Computed values

indium gallium aluminum nitride (In3Ga2AlN6) [Cm], C incorporated on the N sublattice (C_N) (site 6 of 6), 5.56% C by DFT-PBEsol → unit cell dimension a 12.28 angstrom, b-axis length 3.346 angstrom, unit-cell parameter c 8.010 angstrom, mean distance between the dopant and its 4 nearest neighbours 2.070 angstrom, relative change in mean atomic volume 0.528 %
CCdSeZr [P3m1], (11-20) surface plane, 6.0 Å film by PBE0@PBE → ionization energy 4.25 eV
carbon, substitutional Si impurity (Si_C) in a sheet, 1 in 32 by BLYP (remark: doubtful) → ionization energy 4.09 eV
HT-clinoenstatite magnesium metasilicate by DFT-r2SCAN → formation energy per atom -3.11 eV atom⁻¹ [expt.: MgSiO3 (I): formation enthalpy -1548.9 kJ/mol, or -3.2107 eV/atom (298.15 K, HF solution calorimetry)]
titanium tin selenide (TiSn2Se6) [C2/m], isolated sheet, 2 layers by r2SCAN+rVV10 → work function φ 5.85 eV
Ga6P3Sb2As [C2] by DFT-PBE → mean interatomic distance between antimony and its 4 nearest neighbouring atoms 2.619 angstrom, mean interatomic distance between arsenic and its 4 nearest neighbouring atoms 2.482 angstrom
Ga2PAs [P3m1] by DFT-PBEsol → unit cell dimension a 3.909 angstrom, unit-cell parameter c 6.446 angstrom, density 4.777 g/cm3, mean distance to the closest neighbouring atom 2.381 angstrom, shortest interatomic distance 2.363 angstrom
C54 titanium disilicide [Fddd], (001) surface plane, 17.0 Å film by PET-MAD-S 1.6 (machine-learned potential) → surface energy 1.94 J/m2
AlGa4AsSb4 [Cm] by PET-OMAD-S (machine-learned potential) → cell volume per atom 27.4 A^3/atom
intermetallic Sr2Mg3InAg2 [I4mm] by DFT-PBEsol (remark: doubtful: the cell and its end members may not have kept one structure) → ΔH_mix relative to SrMg2Ag (P4/mmm) and SrIn2Ag (P4/mmm) -11.40 meV atom⁻¹
Cu3Au-type Cu3Pd, (111) surface plane, 6.4 Å film by PW91 (remark: doubtful) → near-Fermi-level density of states (DOS, window half-width ≈ 0.2 eV) 0.255 states/eV per atom
rock-salt strontia [Fm-3m], neutral O monovacancy (V_O), 32-atom cell by PBE+D3(BJ) → calculated widest band gap in the vicinity of the Fermi level 2.565 eV, calculated HOMO-LUMO energy gap ΔEHL 0.041 eV [expt.: undoped SrO (NaCl type, Fm-3m): band gap 6.0 eV (approximate)]
intermetallic MoSn2 [P6222] by DFT-r2SCAN → formation energy per atom 0.22 eV atom⁻¹
SSb2SeTe [R3m], isolated sheet, 1 layer by PET-MAD-S 1.6+D3(BJ) (machine-learned potential) → formation energy per atom -0.14 eV atom⁻¹
PbSnS2 [P-1], neutral S vacancy (next to 4 Pb and 2 Sn), 32-atom cell by HSE06@PBE → calculated HOMO-LUMO energy gap ΔEHL 0.197 eV
rutile hafnium dioxide, (110) surface plane, 13.8 Å film by DFT-PBE → surface energy 0.91 J/m2
TaNbC [P3m1], neutral C vacancy, 27-atom cell, from the pure elements by PET-MAD-S 1.6 (machine-learned potential) → formation energy 2.68 eV
marcasite iron ditelluride, (010) surface plane, 12.2 Å film by DFT (LDA) (remark: doubtful) → mean distance to the closest neighbouring atom 2.456 angstrom, distance between the top and bottom atomic planes of the slab 11.11 angstrom, shortest interatomic distance 2.374 angstrom
intermetallic TiTa [Cmmm], (010) surface plane, 6.9 Å film by RPBE → near-Fermi-level density of states (DOS, window half-width ≈ 0.2 eV) 1.727 states/eV per atom
indium gallium selenide (InGa3Se4) [P3m1], Sn incorporated on the Ga sublattice (Sn_Ga) (site 3 of 3), 16.7% Sn by DFT (LDA) (remark: doubtful) → M_tot per cell 0.079 μ_B, maximum local spin moment 0.007 μ_B
Co2InSb [C2/m], (100) surface, 12.1 Å film by DFT-PBEsol → surface energy 1.42 J/m2
SSe3Sn2 [P21/m], isolated sheet, 1 layer by r2SCAN+D3(BJ) (remark: doubtful) → CBM effective mass 0.33 m0
stishovite (silicon dioxide), N incorporated on the O sublattice (N_O), under +1% of biaxial strain in the (001) plane, 1 in 16 by DFT-PBE → M_tot per cell 1 μ_B
gallium aluminum antimonide (GaAl4Sb5) [R3m] by DFT-PBE → lowest q = 0 optical phonon frequency ν_opt (minus sign if imaginary) 34.73 cm^-1
AlH3 [Fd-3m], neutral Al vacancy, 64-atom cell, Al-rich by DFT-PBE → formation energy 7.43 eV
Cd2HgS2Se [P3m1] by HSE06+D3(BJ) → calculated widest band gap in the vicinity of the Fermi level 0.853 eV, calculated HOMO-LUMO energy gap ΔEHL 0.853 eV
CGeSi2 [Pmn21], (100) surface plane, 10.1 Å film by DFT-PBEsol → ionization energy 4.90 eV
Pt3Al [I4/mcm], (101) surface, 8.9 Å film by DFT-PBE → calculated VBM–CBM gap 0.00 eV
C3GeSi4 [P-4m2] by DFT-r2SCAN → unit cell dimension a 3.227 angstrom, unit-cell parameter c 9.523 angstrom
δ′-Ti2N [I41/amd], (001) surface, 8.8 Å film by DFT-PBE → work function φ 3.46 eV
BiSbTe3 [R3m] by r2SCAN+D3(BJ) → CBM effective mass 0.12 m0
AuSb2 [Pa-3], As substituting for Sb, 1 in 16 by DFT-PBEsol (remark: doubtful: it includes the strain energy of another functional's geometry) → substitution energy E_sub 0.20 eV